Simulation summary

crystal; theory; excess volume per unit area [angstrom]; minimum Rh-Rh internuclear distance [angstrom]
asymmetric 52.2° grain boundary (3 -4 0)/(2 -11 10) (Σ75) in fcc Rh; r2SCAN; 0.29; 2.46